{"formula": "Si (silicon)", "case": "S–N complex (S_{Si}–N_{i}), charge 0, spin 1/2, about Cs symmetry, nucleus: Si with 4 Si at 2.36 to 2.37 Å, 3.8 Å from the atom with the most spin, mean of 2 alike", "xc": "HSE06", "remark": "the cell is far too small for this state; the isotropic part lacks core polarization", "principal ²⁹Si hyperfine value (smallest in size) [MHz]": -20.8, "principal ²⁹Si hyperfine value (middle in size) [MHz]": -22.0, "principal ²⁹Si hyperfine value (largest in size) [MHz]": -24.3}
{"formula": "4H-silicon carbide", "case": "Al–Cl complex (AlSi–ClC), 4H polytype, charge +1, spin 1/2, on the hexagonal site of C and the hexagonal site of Si, about Cs symmetry, nucleus: Si with 4 C at 1.88 to 1.90 Å and 1 Si at 2.62 Å, 2.62 Å from the atom with the most spin, mean of 2 alike", "xc": "HSE06", "remark": "the isotropic part lacks core polarization", "principal ²⁹Si hyperfine value (smallest in size) [MHz]": -24.7, "principal ²⁹Si hyperfine value (middle in size) [MHz]": -25.0, "principal ²⁹Si hyperfine value (largest in size) [MHz]": -28.1}